First-principles data

gaseous GaMe2(nPr), name: dimethyl(propyl)gallium by binary-encounter-Bethe (BEB) theory on G0W0 levels//ωB97X-D3(BJ) (remark: not checked against measurements) -> k_iz (Maxwellian, T_e = 2 eV) 4.5e-16 m³/s, k_iz (Maxwellian, T_e = 3 eV) 3.8e-15 m³/s, k_iz (Maxwellian, T_e = 5 eV) 2.5e-14 m³/s, k_iz (Maxwellian, T_e = 10 eV) 1.3e-13 m³/s
gaseous Ge(OMe)2, name: dimethoxogermanium by binary-encounter-Bethe (BEB) theory on G0W0 levels//ωB97X-D3(BJ) (remark: not checked against measurements) -> k_iz (Maxwellian, T_e = 2 eV) 3e-16 m³/s, k_iz (Maxwellian, T_e = 3 eV) 2.5e-15 m³/s, k_iz (Maxwellian, T_e = 5 eV) 1.7e-14 m³/s, k_iz (Maxwellian, T_e = 10 eV) 8.8e-14 m³/s
gaseous ZrMe(OMe), name: methoxo(methyl)zirconium by binary-encounter-Bethe (BEB) theory on G0W0 levels//ωB97X-D3(BJ) (remark: not checked against measurements; a ground state's spin is unsure) -> k_iz (Maxwellian, T_e = 2 eV) 2e-15 m³/s, k_iz (Maxwellian, T_e = 3 eV) 8.8e-15 m³/s, k_iz (Maxwellian, T_e = 5 eV) 3.6e-14 m³/s, k_iz (Maxwellian, T_e = 10 eV) 1.3e-13 m³/s
gaseous ZrF4(NMe3), name: tetrafluoro(trimethylamine)zirconium by binary-encounter-Bethe (BEB) theory on G0W0 levels//ωB97X-D3(BJ) (remark: not checked against measurements) -> k_iz (Maxwellian, T_e = 2 eV) 1.2e-16 m³/s, k_iz (Maxwellian, T_e = 3 eV) 1.5e-15 m³/s, k_iz (Maxwellian, T_e = 5 eV) 1.4e-14 m³/s, k_iz (Maxwellian, T_e = 10 eV) 9.7e-14 m³/s
gaseous ReO2F2, name: difluorodioxorhenium by binary-encounter-Bethe (BEB) theory on G0W0 levels//ωB97X-D3(BJ) (remark: not checked against measurements) -> k_iz (Maxwellian, T_e = 2 eV) 6.6e-17 m³/s, k_iz (Maxwellian, T_e = 3 eV) 7.5e-16 m³/s, k_iz (Maxwellian, T_e = 5 eV) 6.8e-15 m³/s, k_iz (Maxwellian, T_e = 10 eV) 4.6e-14 m³/s
gaseous CF3CH=CF2, name: 1,1,3,3,3-pentafluoropropene by binary-encounter-Bethe (BEB) theory on G0W0 levels//ωB97X-D3(BJ) (remark: not checked against measurements) -> k_iz (Maxwellian, T_e = 2 eV) 5.1e-17 m³/s, k_iz (Maxwellian, T_e = 3 eV) 6.1e-16 m³/s, k_iz (Maxwellian, T_e = 5 eV) 5.9e-15 m³/s, k_iz (Maxwellian, T_e = 10 eV) 4.5e-14 m³/s
gaseous Ni(allyl), name: (allyl)nickel by binary-encounter-Bethe (BEB) theory on G0W0 levels//ωB97X-D3(BJ) (remark: not checked against measurements) -> k_iz (Maxwellian, T_e = 2 eV) 9.3e-16 m³/s, k_iz (Maxwellian, T_e = 3 eV) 5e-15 m³/s, k_iz (Maxwellian, T_e = 5 eV) 2.4e-14 m³/s, k_iz (Maxwellian, T_e = 10 eV) 1e-13 m³/s
gaseous HfOBr2, name: dibromooxohafnium by binary-encounter-Bethe (BEB) theory on G0W0 levels//ωB97X-D3(BJ) (remark: not checked against measurements) -> k_iz (Maxwellian, T_e = 2 eV) 3.6e-16 m³/s, k_iz (Maxwellian, T_e = 3 eV) 3.3e-15 m³/s, k_iz (Maxwellian, T_e = 5 eV) 2.2e-14 m³/s, k_iz (Maxwellian, T_e = 10 eV) 1.1e-13 m³/s
gaseous CO2, name: carbon dioxide by binary-encounter-Bethe (BEB) theory on G0W0 levels//ωB97X-D3(BJ) (remark: not checked against measurements) -> k_iz (Maxwellian, T_e = 2 eV) 1.4e-17 m³/s, k_iz (Maxwellian, T_e = 3 eV) 2.2e-16 m³/s, k_iz (Maxwellian, T_e = 5 eV) 2.4e-15 m³/s, k_iz (Maxwellian, T_e = 10 eV) 1.8e-14 m³/s
gaseous IrCp(CO)(PMe3), name: carbonyl(cyclopentadienyl)(trimethylphosphine)iridium by binary-encounter-Bethe (BEB) theory on G0W0 levels//ωB97X-D3(BJ) (remark: not checked against measurements) -> k_iz (Maxwellian, T_e = 2 eV) 2.6e-15 m³/s, k_iz (Maxwellian, T_e = 3 eV) 1.4e-14 m³/s, k_iz (Maxwellian, T_e = 5 eV) 6.7e-14 m³/s, k_iz (Maxwellian, T_e = 10 eV) 2.9e-13 m³/s
gaseous InMe2(nPr), name: dimethyl(propyl)indium by binary-encounter-Bethe (BEB) theory on G0W0 levels//ωB97X-D3(BJ) (remark: not checked against measurements) -> k_iz (Maxwellian, T_e = 2 eV) 6.3e-16 m³/s, k_iz (Maxwellian, T_e = 3 eV) 4.7e-15 m³/s, k_iz (Maxwellian, T_e = 5 eV) 2.9e-14 m³/s, k_iz (Maxwellian, T_e = 10 eV) 1.5e-13 m³/s
gaseous Rh(PF3)2, name: bis(trifluorophosphine)rhodium by binary-encounter-Bethe (BEB) theory on G0W0 levels//ωB97X-D3(BJ) (remark: not checked against measurements) -> k_iz (Maxwellian, T_e = 2 eV) 6.4e-16 m³/s, k_iz (Maxwellian, T_e = 3 eV) 4.1e-15 m³/s, k_iz (Maxwellian, T_e = 5 eV) 2.3e-14 m³/s, k_iz (Maxwellian, T_e = 10 eV) 1.1e-13 m³/s
gaseous Pd(O2CH)2, name: bis(formato)palladium by binary-encounter-Bethe (BEB) theory on G0W0 levels//ωB97X-D3(BJ) (remark: not checked against measurements) -> k_iz (Maxwellian, T_e = 2 eV) 2.4e-16 m³/s, k_iz (Maxwellian, T_e = 3 eV) 2.3e-15 m³/s, k_iz (Maxwellian, T_e = 5 eV) 1.6e-14 m³/s, k_iz (Maxwellian, T_e = 10 eV) 9.3e-14 m³/s
gaseous GaH2(hmds), name: (bis(trimethylsilyl)amido)dihydridogallium by binary-encounter-Bethe (BEB) theory on Hartree-Fock orbitals with an ωB97M-V threshold (remark: not checked against measurements) -> k_iz (Maxwellian, T_e = 2 eV) 5.6e-16 m³/s, k_iz (Maxwellian, T_e = 3 eV) 4.9e-15 m³/s, k_iz (Maxwellian, T_e = 5 eV) 3.5e-14 m³/s, k_iz (Maxwellian, T_e = 10 eV) 1.9e-13 m³/s
gaseous GaH2(AsH3), name: (arsine)dihydridogallium by binary-encounter-Bethe (BEB) theory on G0W0 levels//ωB97X-D3(BJ) (remark: not checked against measurements) -> k_iz (Maxwellian, T_e = 2 eV) 9.3e-16 m³/s, k_iz (Maxwellian, T_e = 3 eV) 4.7e-15 m³/s, k_iz (Maxwellian, T_e = 5 eV) 2.2e-14 m³/s, k_iz (Maxwellian, T_e = 10 eV) 8.9e-14 m³/s
gaseous Mg(OAc), name: (acetato)magnesium by binary-encounter-Bethe (BEB) theory on G0W0 levels//ωB97X-D3(BJ) (remark: not checked against measurements) -> k_iz (Maxwellian, T_e = 2 eV) 8.5e-16 m³/s, k_iz (Maxwellian, T_e = 3 eV) 4.2e-15 m³/s, k_iz (Maxwellian, T_e = 5 eV) 1.9e-14 m³/s, k_iz (Maxwellian, T_e = 10 eV) 8.2e-14 m³/s